Computed values

We ran harmonic transition-state theory on optB88-vdW//rev-vdW-DF2 on SiH* + * → H* + Si* on Si-terminated tetragonal MoSi₂(112), with * a surface site (remark: the same calculation in rev-vdW-DF2 missed its lab check on barriers; the saddle is mainly another motion than the bond's breaking) and found that its log10 of the backward rate constant in s⁻¹ (300 °C, per site at unit coverages) is 5.5.
We ran harmonic transition-state theory on optB88-vdW//rev-vdW-DF2 on Ti(CH₃)₂(a) + H(a) → Ti(CH₃)(a) + CH₄(a) on Al₃Ti(110) (Al-terminated) (remark: the same calculation in rev-vdW-DF2 missed its lab check on barriers; the saddle is only one stage's, and another may be higher; DFT didn't follow the whole path) and found that its log10 of the backward rate constant in s⁻¹ (300 °C, per site at unit coverages) is 6.2.
We ran harmonic transition-state theory on RPBE//rev-vdW-DF2 on the reaction cyclo[CH2CH2CH2CH2CHCH]* → cyclo[CH2CH2CH2CHCHCH]* + H* on Co(0001) and found that its log10 of the backward rate constant in s⁻¹ (300 °C, per site at unit coverages) is 8.4 and its log10 of the reaction probability per collision from the gas (300 °C) is -11.2.
When the reaction H2* → 2 H* on Ru(0001) precovered with 13.8 H per nm² (1.02 nm² cell) is calculated with harmonic transition-state theory on rev-vdW-DF2 (remark: this method missed its lab check on clean surfaces' barriers), the log10 of the backward rate constant in s⁻¹ (300 °C, per site at unit coverages) is 6.9 and the log10 of the reaction probability per collision from the gas (300 °C, if the layer doesn't block it) is -0.2.
We ran harmonic transition-state theory on rev-vdW-DF2 on SiHI₂(a) → SiI₂(a) + H(a) on the Si-terminated (10-12) face of NbSi₂ (remark: this method missed its lab check on barriers; the surface itself rearranges) and found that its log10 of the backward rate constant in s⁻¹ (300 °C, per site at unit coverages) is 8.4.
We ran harmonic transition-state theory on r²SCAN+rVV10//rev-vdW-DF2 on Si₃H₈(a) → SiH₃SiH₂(a) + SiH₃(a) at the Si-terminated CoSi₂(111) surface (remark: the same calculation in rev-vdW-DF2 missed its lab check on barriers; a bond is so stretched that an adsorbate may be little more than its pieces) and found that its log10 of the backward rate constant in s⁻¹ (300 °C, per site at unit coverages) is -14.2.
We ran harmonic transition-state theory on RPBE//rev-vdW-DF2 on the H-transfer step from adsorbed SiHF₃ to the Mo(111) surface, SiHF₃* → SiF₃* + H* (remark: it probably has a faster way to split; no saddle was found on the path) and found that its log10 of the backward rate constant in s⁻¹ (300 °C, per site at unit coverages) is 0.4 and its log10 of the reaction probability per collision from the gas (300 °C) is -3.6.
When the elementary step AlH(CH₃)₂* → AlH(CH₃)* + CH₃* over the Al/Ni termination of NiAl(110) after deposition of 12.8 Al atoms per nm² (0.94 nm² surface supercell) is calculated with harmonic transition-state theory on RPBE//rev-vdW-DF2 (remark: an adsorbed state may be short-lived; the surface itself rearranges), the log10 of the backward rate constant in s⁻¹ (300 °C, per site at unit coverages) is 8.4.